First-principles data

Hf (hafnium) (No. 194) (fully relaxed (0001)[11̄00] shear deformation) was studied in r²SCAN, where its elastic strain energy per atom at a shear strain of 1.4% equals 0.8 meV/atom, its elastic strain energy per atom at a shear strain of 3.5% equals 5.3 meV/atom, its elastic strain energy per atom at a shear strain of 7% equals 20.7 meV/atom, its elastic strain energy per atom at a shear strain of 10.5% equals 44.6 meV/atom, its elastic strain energy per atom at a shear strain of 12.2% equals 58.9 meV/atom and its elastic strain energy per atom at a shear strain of 14% equals 74.2 meV/atom.

ZnO (zinc(II) oxide) (No. 186) (wurtzite phase, under uniaxial tensile stress in the [21̄1̄3] direction) was studied in r²SCAN, where its energy relative to the unstrained structure at 1% tensile strain equals 0.5 meV/atom, its energy relative to the unstrained structure at 2.5% tensile strain equals 2.8 meV/atom, its energy relative to the unstrained structure at 5% tensile strain equals 10.8 meV/atom, its energy relative to the unstrained structure at 7.5% tensile strain equals 24.2 meV/atom, its energy relative to the unstrained structure at 10% tensile strain equals 42.5 meV/atom and its energy relative to the unstrained structure at 12.5% tensile strain equals 65.6 meV/atom.

Within r²SCAN, an ordered alloy with Cr on 1 of 16 W sites in W (Im-3m) (neutral W15Cr cell of symmetry Pm-3m, in tension along [100], other stresses relaxed) (remark: run without spin, though a magnetic state lies lower at the highest stress) is found to have an energy relative to the unstrained structure at 15% tensile strain of 304.4 meV/atom, an energy relative to the unstrained structure at 17.5% tensile strain of 373.8 meV/atom and an energy relative to the unstrained structure at 20% tensile strain of 438.6 meV/atom.

HfB₂ (hafnium diboride) (No. 191) (AlB₂-type phase, under pure shear stress on (0001) along [11̄00]) was studied in r²SCAN, where its elastic strain energy per atom at a shear strain of 1.4% equals 1.6 meV/atom, its elastic strain energy per atom at a shear strain of 3.5% equals 10.3 meV/atom, its elastic strain energy per atom at a shear strain of 7% equals 40.5 meV/atom, its elastic strain energy per atom at a shear strain of 10.5% equals 88.9 meV/atom, its elastic strain energy per atom at a shear strain of 14% equals 153.2 meV/atom and its elastic strain energy per atom at a shear strain of 17.5% equals 230.2 meV/atom.

BN (boron nitride) (No. 186) (wurtzite phase, under uniaxial tensile stress in the [21̄1̄0] direction) was studied in r²SCAN, where its energy relative to the unstrained structure at 15% tensile strain equals 277.2 meV/atom.

Within r²SCAN, Si (silicon) (No. 194) (hexagonal-diamond structure, in tension along [0001], other stresses relaxed) is found to have an energy relative to the unstrained structure at 15% tensile strain of 235.2 meV/atom, an energy relative to the unstrained structure at 17.5% tensile strain of 300.2 meV/atom, an energy relative to the unstrained structure at 20% tensile strain of 365.4 meV/atom and an energy relative to the unstrained structure at 22.5% tensile strain of 428.7 meV/atom.

RuSi (ruthenium monosilicide) (No. 221) (biaxial tension, εxx = εyy, σzz = 0, z ⊥ (100)) was studied in r²SCAN (remark: past the first instability in r2SCAN), where its stored elastic energy when biaxially strained by 8% equals 248.2 meV/atom, its stored elastic energy when biaxially strained by 10% equals 367.8 meV/atom, its stored elastic energy when biaxially strained by 12% equals 501.2 meV/atom, its stored elastic energy when biaxially strained by 14% equals 642.6 meV/atom and its stored elastic energy when biaxially strained by 16% equals 783.4 meV/atom.

Within r²SCAN, an ordered alloy with Sn substituting for 1 of 8 In atoms in InP (indium(III) phosphide) (No. 216) (In₇SnP₈ (F4̄3m), uncharged cell, pure shear stress on (111) along [112̄], other stresses zero) is found to have an elastic strain energy per atom at a shear strain of 42% of 158.5 meV/atom, an elastic strain energy per atom at a shear strain of 45.5% of 178.8 meV/atom, an elastic strain energy per atom at a shear strain of 47.2% of 188.8 meV/atom and an elastic strain energy per atom at a shear strain of 49% of 198.3 meV/atom.